First-principles data

LDA+U predicts that monoclinic MoNbTi2O8 in C2/m has a magnetic moment of 0.2 μB per atom.
MACE-MPA-0 (machine-learned potential) gives monoclinic InAlO3 in Cm a lowest optical phonon at the zone centre (negative if imaginary) of 75.18 cm⁻¹.